First-principles data

crystal; case; functional; remark; greatest height of the film's O beyond its outermost cations [Å]
ferroelectric orthorhombic (Pca2_1) Hf0.5Zr0.5O2(111) sandwiched between short-circuited Pt(111) electrodes; 6 cation planes thick, ordered alloy, fcc Pt strained to fit the film, abrupt single-domain model, polarization counted from cubic fluorite, with 1/2 H added for each outermost cation at its top interface, polarized away from the top interface, at the interface that the polarization points away from; r2SCAN+rVV10; not checked against measurements; 1.14